First-principles data

According to HSE12s, SrMg2Rh2 in I4/mmm has an elastic tensor component C33 of 112.0 GPa, an elastic tensor component C44 of 29.46 GPa and a VRH Poisson's ratio of 0.320.
According to DFT-HSE06, ZrTiCu in P4/nmm has an elastic tensor component C33 of 219.3 GPa, an elastic tensor component C44 of 49.94 GPa, a VRH Poisson's ratio of 0.317, a longitudinal sound speed in the polycrystalline material of 5.314 km s⁻¹, a polycrystalline shear wave velocity of 2.750 km s⁻¹ and a Debye temperature (elastic) of 353.3 K.
According to DFT-HSE06, Pt₈Cu in I4/mmm has an elastic tensor component C33 of 338.6 GPa, an elastic tensor component C44 of 105.4 GPa and a VRH Poisson's ratio of 0.356.
At the DFT-PBEsol level, Ru₂RhNi₂Al₅ in P4mm shows an elastic tensor component C33 of 341.1 GPa, an elastic tensor component C44 of 118.8 GPa, a VRH Poisson's ratio of 0.268, a longitudinal sound speed in the polycrystalline material of 6.817 km s⁻¹, a polycrystalline shear wave velocity of 3.835 km s⁻¹ and a Debye temperature (elastic) of 545.5 K.
At the DFT-PBEsol level, Cs₃PtO₄ in I4/mmm shows an elastic tensor component C33 of 37.11 GPa, an elastic tensor component C44 of 10.04 GPa, a VRH Poisson's ratio of 0.297, a longitudinal sound speed in the polycrystalline material of 2.962 km s⁻¹, a polycrystalline shear wave velocity of 1.592 km s⁻¹ and a Debye temperature (elastic) of 189.5 K.
According to DFT-HSE06, Y2IrAuC in P4/mmm has an elastic tensor component C33 of 479.7 GPa, an elastic tensor component C44 of 41.06 GPa and a VRH Poisson's ratio of 0.283.
According to DFT-PBEsol, Pd₈Sn in I4/mmm has an elastic tensor component C33 of 232.9 GPa, an elastic tensor component C44 of 78.87 GPa, a VRH Poisson's ratio of 0.376, a longitudinal sound speed in the polycrystalline material of 4.709 km s⁻¹, a polycrystalline shear wave velocity of 2.097 km s⁻¹ and a Debye temperature (elastic) of 285.6 K.
According to DFT-PBEsol, MgLi2SiSe4 in I-42m has an elastic tensor component C33 of 44.35 GPa, an elastic tensor component C44 of 16.63 GPa, a highest phonon frequency at q = 0 for the cell used in the calculation of 442.1 cm^-1, a VRH Poisson's ratio of 0.331, a longitudinal sound speed in the polycrystalline material of 4.082 km s⁻¹ and a polycrystalline shear wave velocity of 2.053 km s⁻¹.
At the DFT-PBEsol level, Ti2RhSi2 in P4/mbm shows an elastic tensor component C33 of 263.3 GPa, an elastic tensor component C44 of 130.3 GPa, a VRH Poisson's ratio of 0.234, a longitudinal sound speed in the polycrystalline material of 7.599 km s⁻¹, a polycrystalline shear wave velocity of 4.480 km s⁻¹ and a Debye temperature (elastic) of 608.7 K.
At the DFT-PBEsol level, RbLi₂F₃ in Immm shows an elastic tensor component C33 of 86.73 GPa, an elastic tensor component C44 of 18.69 GPa and a VRH Poisson's ratio of 0.341.
At the DFT-PBEsol level, Co₂CuAl₄ in I4/mmm shows an elastic tensor component C33 of 160.1 GPa, an elastic tensor component C44 of 62.08 GPa, a VRH Poisson's ratio of 0.288, a longitudinal sound speed in the polycrystalline material of 6.135 km s⁻¹, a polycrystalline shear wave velocity of 3.346 km s⁻¹ and a Debye temperature (elastic) of 468.9 K.
At the DFT-PBEsol level, La₂Pt₃AgSi₄ in P4̄m2 shows an elastic tensor component C33 of 224.0 GPa, an elastic tensor component C44 of 79.43 GPa and a VRH Poisson's ratio of 0.306.